## Ag2Cu2Al in No. 71, (100)-plane biaxial strain: +1.2%
r²SCAN results
lattice constant a: 2.783 Å
lattice constant b: 3.722 Å
lattice constant c: 14.12 Å
density: 8.396 g/cm³
mean distance to the nearest neighbour: 2.661 Å
shortest distance from Al to its first shell of neighbours: 2.753 Å

## Nb4CN3 in No. 164, (11-20)-plane biaxial strain: -0.8%
GGA-PBE results
volume: 10.8 Å³ per atom

## In2Ga3P4As in No. 44, (010)-plane biaxial strain: +0.8%
GGA-PBE results
calculated smallest direct gap: 0.510 eV

## PtPdGa2 in P4/mmm
r²SCAN results
density of states within about 0.2 eV of the Fermi level: 0.332 states/eV per atom
mean Fermi velocity: 8.747 10⁵ m/s